Calculated properties

With DFT-PBE, we obtain for SnGe$_{4}$ (R3m, #160) ((010) plane strained biaxially by +1.2%) an atomic volume of 26.8 Å^3/atom.